DFT results

formula  system  method  remark  PDOS of cation plane 1 at the Fermi level [per eV per cation]  PDOS of cation plane 2 at the Fermi level [per eV per cation]  PDOS of cation plane 3 at the Fermi level [per eV per cation]  PDOS of cation plane 4 at the Fermi level [per eV per cation]  PDOS of cation plane 5 at the Fermi level [per eV per cation]  PDOS of cation plane 6 at the Fermi level [per eV per cation]
ferroelectric Pca2_1 Hf$_{0.5}$Zr$_{0.5}$O$_2$(001) film sandwiched between Ta-terminated TaC(111) electrodes under short-circuit conditions  8 cation planes thick, ordered alloy, rock-salt TaC strained to fit the film, abrupt single-domain model, polarization counted from cubic fluorite, polarized from bottom to top, with one O moved from the film's outermost layer into the electrode at the top interface, one per 79 Å², neutral cell, planes counted from the interface that the polarization points away from  r²SCAN+rVV10  not checked against measurements; an electrode reconstructed; the defect may be spread over several sites  0.19  0.013  0.00084  7.7e-05  3.8e-05  0.00046
shorted MIM capacitor with a wurtzite AlN(0001) dielectric and Pt(111) electrodes  8 cation planes thick, fcc Pt strained to fit the film, single domain, with 1/3 F added for each outermost cation at its top interface, polarized away from the top interface, planes counted from the interface that the polarization points away from  r²SCAN+rVV10  not checked against measurements; an interface reacted  0.0037  0.00071  6.5e-05  1.2e-05  4.4e-05  0.00031
a shorted capacitor of wurtzite ZnO (0001) between Mo-ended MoN(0001) electrodes  8 cation planes thick, NiAs-type MoN strained to fit the film, single domain, planes counted from the interface that the polarization points away from  r²SCAN+rVV10  not checked against measurements; an interface reacted  0.048  0.0051  0.0015  0.0036  0.0074  0.011
a shorted capacitor of polar (Pca21) Hf0.5Zr0.5O2 (001) between O-ended RuO2(100) electrodes  8 cation planes thick, ordered alloy, rutile RuO2 strained to fit the film, abrupt single-domain model, polarization counted from cubic fluorite, with 1/2 O removed and 1/2 N added for each outermost cation at its top interface, polarized toward the top interface, planes counted from the interface that the polarization points away from  r²SCAN+rVV10  not checked against measurements; an electrode reconstructed; the film became distorted at an interface  0.055  0.0029  0.00041  3e-05  1.7e-05  0.00015